Simulation summary

HSE predicts that the Cl_Br defect in vacancy-ordered double perovskite RuK₂Br₆ (1 in 24) has a net spin magnetic moment per cell of 8 μ_B and a largest local magnetic moment (spin contribution) of 1.679 μ_B. SCAN+rVV10 predicts that the neutral V_O defect (next to 1 As and 1 Mn) in H₂MnAsO₅ (space group C2/c) (36-atom cell) (remark: not the ground state) has a net spin magnetic moment per cell of 16 μ_B and a largest local magnetic moment (spin contribution) of 3.709 μ_B.